Calculated properties

| Compound | Symmetry | System | Theory | Remark | Result |
|---|---|---|---|---|---|
| gas-phase dissociative electron attachment e⁻ + BCl2(OiPr) → BCl(OiPr)⁻ (as loosely held pieces) + Cl | - | - | ωB97M-V//ωB97X-D3(BJ) | not checked against measurements | thermochemical threshold energy at 0 K 3.92 eV |
| orthorhombic titanium disilicide (TiSi₂) | Fddd | phosphorus atoms randomly occupying silicon lattice sites, defect-to-lattice-site ratio 11.9:100, corresponding to 18% of the silicon positions | r2SCAN on PBEsol geometries | - | density of states at the Fermi level 0.22 states/(eV atom) |
| amorphous Ga-Zn oxide (Ga:Zn = 1:1) | - | O atom (bonded to 2 Ga and 1 Zn at 1.83 to 2.02 Å), defect-free, quenched sample 2 | r²SCAN | such values missed their lab check; a learned potential made the glass | quadrupole coupling C_Q of ¹⁷O 4.53 MHz; field-gradient asymmetry η 0.19 |
| PH₃⁺ + InH₃ + 2e⁻ fragmentation channel of gas-phase InH₃(PH₃) under electron impact | - | - | PBE0-D3(BJ)//ωB97X-D3(BJ) | not checked against measurements | thermochemical threshold energy at 0 K 10.16 eV |
| hydroxylated wurtzite ZnO(0001), with 5.6 bridging OH per nm² | - | O atom (in ClMoO2; bonded to Mo, and to Zn of the surface) of the adsorbed product of the step O-H* + MoO2Cl2 → O-MoO2Cl* + HCl, coverage 0.92 per nm² | r2SCAN on r2SCAN+rVV10 geometries | the slab has an unscreened polarization field; the product may have lower forms; less sure, as electrons probably drifted into a level that the hole pulls down | Bader charge of O (with the core hole, counting its charge) -0.67 e; adsorbate's gain of Bader electrons with the core hole (which overstates the charge transfer) 0.41 |
| a single W adatom on W(110) with Sn in a quarter of its top layer | - | - | r2SCAN+rVV10 | the added element's arrangement is assumed | distance to the nearest W atom (at its lowest site) 2.47 Å; height above the clean surface's outermost atom (at its lowest site) 1.24 Å; Bader charge (at its lowest site) -0.19 e; magnitude of its Hirshfeld spin moment (at its lowest site) 0.00 μB |
| N-adatom 2×2 surface of AlN(0001), covered with H | - | reaction Al(CH3)3(g) + H* → Al(CH3)2* + CH4(g) (exchange with a surface group; the molecule's C atom bonds to the surface group's H atom, and the rest of the molecule stays on the surface) at a surface N adatom, surface supercell of 1.00 nm² | r2SCAN+rVV10 | - | zero-point correction to the activation barrier (from an intermediate) -0.10 eV; zero-point correction to the transition-state energy (relative to the separated reactants) 0.06 eV; zero-point correction to the adsorption energy before reaction 0.08 eV; zero-point correction to the reaction energy (from the separated reactants to the separated products) 0.01 eV |
| amorphous SiO₂ bearing 4.1 OH groups per square nanometer | - | C atom (in C2H8N, which has no bond to the surface; bonded to 3 H and N; one of 2 alike) of reacted HNMe2 (turned into C2H8N (with H from the slab, with no bond to the surface)), coverage 0.69 × 10¹⁴ cm⁻² | HSE06 ΔSCF on r2SCAN+rVV10 geometries | its lab check passed, but had no case like this; one small patch, and a learned potential made the glass; the surface is metastable, as it has a lower form; other products may be lower | core-level C 1s binding energy (from the vacuum level of the adsorbate-free surface, calibrated to one measured line) 292.25 eV |
| a-InGaZnO (In:Ga:Zn = 2:1:1) | - | O atom (bonded to 3 In and 1 Zn at 2.05 to 2.29 Å), undefected host, quenched structure no. 3 | LAK on r2SCAN geometries | such values missed their lab check; a learned potential made the glass | quadrupole coupling C_Q of ¹⁷O -2.66 MHz |
| amorphous Al₂O₃ surface bearing 7.2 OH groups per nm² | - | reaction [C4H12NSi]* + Mo(PhEt)2 → [C4H12NSi]Mo(PhEt)* + PhEt (Mo(PhEt)2 = bis(ethylbenzene)molybdenum) at a full inhibitor layer of bis(dimethylamino)dimethylsilane (bound by SiMe2(NMe2)2 + H* → SiC4H12N* + C2H7N; 1.8 per nm²), supercell area of 1.11 nm² | rev-vdW-DF2//r2SCAN+rVV10 | not checked against measurements; one patch of a glass that a learned potential made; the slab has a lower form | reaction energy (from the separated reactants to the separated products) 2.04 eV |
| the gas-phase dissociative electron attachment e⁻ + SiMeCl2 → SiCl2 + CH3⁻ | - | - | r2SCAN-D4//ωB97X-D3(BJ) | not checked against measurements | thermochemical threshold energy at 0 K 2.26 eV |
| Pca2_1 Hf₀.₅Zr₀.₅O₂:(La,Al) with 3.12% La and 3.12% Al on the cation sublattice and 1.56% charge-compensating V_O on the O sublattice | - | σ = 0, one Hf₁₅Zr₁₅LaAlO₆₃ SQS supercell, coherent polarization reversal with polar/spacer layer exchange | r2SCAN+rVV10 | not checked against measurements; the band's highest image may be no saddle; another path to the same state is lower | switching barrier 85.6 meV per formula unit |
| vacancy-compensated Be-doped Pca2₁ ZrO₂, Be on 3.12% of cation sites and vacancies on 1.56% of O sites | - | film orientation (111), 0% biaxial strain, Zr₃₁BeO₆₃ simulation cell, one quasi-random structure | r2SCAN+rVV10 | - | density 5.887 g/cm³; effective polar phonon frequency 301 cm-1 |
| amorphous InGaZnO4 with 6.9 OH per nm² | - | C atom (bonded to 3 H and Si; one of 2 alike) of intact adsorbed SiMe2(NMe2)2, coverage 0.86 per nm² | HSE06 ΔSCF on r2SCAN+rVV10 geometries | its lab check passed, but had no case like this; one small patch, and a learned potential made the glass; the surface is metastable, as it has a lower form; a bond of the surface opens | core-level C 1s binding energy (from the vacuum level of the adsorbate-free surface, calibrated to one measured line) 289.15 eV |
| the gas-phase reaction CF2CCHCCF → CFCCHCCF + F | - | - | ωB97M-V//PBE0-D3(BJ) | not checked against measurements | reaction enthalpy at 298 K 460.9 kJ/mol |
| gas-phase reaction GaCl2(NHtBu) → GaCl2(NH2) + Me2C=CH2 | - | - | transition-state theory on r2SCAN-D4//PBE0-D3(BJ) | not checked against measurements | log10 of the high-pressure rate constant in s⁻¹ (200 °C) -15.2; log10 of the high-pressure rate constant in s⁻¹ (300 °C) -10.1; log10 of the high-pressure rate constant in s⁻¹ (400 °C) -6.6 |
| the (212) twin boundary in C11b WSi2 | - | - | RPBE | not checked against measurements | grain boundary energy 1.839 J/m² |
| monoclinic Al₇InN₈ | Cm | substitutional tin impurity at the aluminum site (SnAl), atomically ordered alloy, substitution at the 2a Wyckoff site, 4 neighbouring N atoms, average site–N distance 1.91 Å | r²SCAN | - | Bader charge of the Sn atom (defect charge +1) 2.03 e |
| an isolated pair of neutral Kr and In atoms | - | lowest electronic state found, relative to the separate atoms | scalar-relativistic ωB97M-V | not checked against measurements | interaction energy (2.2 Å apart) 2.842 eV; interaction energy (2.4 Å apart) 1.458 eV; interaction energy (2.6 Å apart) 0.731 eV; interaction energy (2.8 Å apart) 0.346 eV; interaction energy (3 Å apart) 0.144 eV; interaction energy (3.25 Å apart) 0.026 eV |
| MoSi2-type Ti2Pd | I4/mmm | r2SCAN structure | HSE06 + Boltzmann transport with a constant mean free path | not checked against measurements | transverse orbital magnetoresistance Δρ/ρ (averaged over three axes, with field times mean free path at 100 T nm) 0.55 %; transverse orbital magnetoresistance Δρ/ρ (averaged over three axes, with field times mean free path at 1000 T nm) 19 %; longitudinal orbital magnetoresistance Δρ/ρ (averaged over three axes, with field times mean free path at 100 T nm) 0.29 %; longitudinal orbital magnetoresistance Δρ/ρ (averaged over three axes, with field times mean free path at 1000 T nm) 9.1 % |
| reaction Ta((CH3)3CN)(N(CH3)2)2(NH3)* → Ta((CH3)3CN)(N(CH3)2)2(NH2)* + H* on N-terminated ε-TaN(10-11) | - | - | rev-vdW-DF2 | this method puts whole depositions too far uphill | reaction energy (each species adsorbed separately) -1.07 eV |
| Ir | Fm-3m | N-N pair (interstitial N), 108-site supercell | RPBE on rescaled r2SCAN geometries | not checked against measurements; the interaction reaches far, so further shells and periodic images may matter | binding energy (of the most stable configuration found, positive if they attract) 0.308 eV |
| O-terminated TiN(111) (1 ML of O on the sites of the next N layer, with H on one third of the O atoms) | - | C atom (bonded to H and 2 C; one of 5 alike) of intact adsorbed benzaldehyde, coverage 1.08 × 10¹⁴ cm⁻² | PBEsol ΔSCF on r2SCAN+rVV10 geometries | not checked against measurements; an idealized termination; a bond of the surface opens | core-level C 1s binding-energy shift (relative to C bonded to H and 2 C in gaseous benzaldehyde, 1.38 and 1.40 Å from its heavy neighbours, after adding the adsorbate-free surface's work function) -2.75 eV |
| beta-silicon nitride | - | magnesium–vacancy complex (MgSi–VN), on N bonded to 3 Si at 1.73 Å on average, magnetization 1 μB per cell at charge 0 and 0 μB per cell at charge -1 | HISS | one charge is never the lowest (negative U) | mass-weighted displacement ΔQ between the charge states (0/-1) 3.65 amu^½ Å; largest displacement of an atom between the charge states (0/-1) 0.56 Å |
| reaction SiF* → F* + Si* on Si-terminated Mo₃Si(110) | - | - | harmonic transition-state theory on RPBE//rev-vdW-DF2 | - | log10 of the forward rate constant in s⁻¹ (200 °C) 6.4; log10 of the forward rate constant in s⁻¹ (300 °C) 7.5; log10 of the forward rate constant in s⁻¹ (400 °C) 8.3; log10 of the backward rate constant in s⁻¹ (300 °C, per site at unit coverages) 7.0 |
| Ce-doped polar orthorhombic ZrO₂ (Pca2₁) with Ce on 6.25% of cation sites | - | (111) film, in-plane biaxial strain +2%, a single quasi-random Zr₃₀Ce₂O₆₄ configuration, best (lowest) unconstrained path found for reversing P in 32 f.u. | HSE06 on r2SCAN+rVV10 geometries | not checked against measurements | switching barrier 15.0 meV per formula unit |
| reaction HCl* → Cl* + H* on Si-terminated CoSi2(111) precovered with 2.0 Co(Cp) per nm² | - | A = 1.49 nm² | harmonic transition-state theory on optB88-vdW//rev-vdW-DF2 | the same calculation in rev-vdW-DF2 missed its lab check on clean surfaces' barriers; the barrier may be too low, as DFT didn't follow the whole path; any barrier to entering the layer is left out | log10 of the reaction probability per collision from the gas (300 °C, if the layer doesn't block it) 0.0 |
| 3C-silicon carbide | F-43m | substitutional iridium impurity at the carbon site (IrC), q = +1, defect density 1×10²⁰ cm⁻³, RTA at 300 K, without phonon-carrier scattering | PBEsol (partly with r2SCAN force constants) + T-matrix and Boltzmann transport | the same calculation in r2SCAN missed its lab check on dopants that give free carriers; the defect's scattering is probably a little low; from a small supercell, whose images affect the defect strongly | phonon frequency (below which 50% of the heat is carried) 5.8 THz; phonon mean free path (below which 50% of the heat is carried) 140 nm |
| amorphous InGaO_x (In/Ga = 1/5) | - | Ga atom (bonded to 4 O; 3.54 Å from the defect) at an O vacancy holding two H (charge +2; as one H on metal and a hydroxyl; the missing O was bonded to 3 Ga; nearest metals Ga at 2.0 Å, Ga at 2.2 Å, Ga at 2.6 Å, Ga at 3.2 Å and Ga at 3.4 Å) | r²SCAN | not checked against measurements; a learned potential made the glass; without the cell's charged background, about 0.2 eV higher per unit of positive charge; with the core hole its sign may differ | initial-state Ga 1s binding-energy shift (relative to its element's mean in the defect-free film) 0.09 eV; initial-state Ga 1s binding-energy shift (relative to the same atom without the defect) 0.15 eV |
| diamond cubic silicon | - | nitrogen–oxygen complex (N_Si–Oᵢ), charge +1, Cs symmetry, local vibrational mode: the 2nd highest of 3 | PBEsol at r2SCAN's lattice | - | harmonic wavenumber (64-site cell, one k-point) 620 cm-1 |
| orthorhombic AsGeSe | Pnna | substitutional bromine impurity at the selenium site (BrSe), chemical potentials referenced to the elemental phases | r2SCAN+rVV10 with HSE06 band edges | not checked against measurements | formation energy with Fermi level in mid gap 0.57 eV; most stable charge with Fermi level in mid gap 1 e |
| MoSi₂ (C11b), (112)[1-10] symmetric tilt GB, Ag on Si site | - | preferred segregation site, areal solute density 1/0.82 nm⁻² | r²SCAN | - | shortest Ag-Si distance from the solute 2.38 Å; shortest Ag-Mo distance from the solute 2.69 Å; Bader charge of the Ag solute -0.28 e; Voronoi volume of the Ag solute 16.3 Å³ |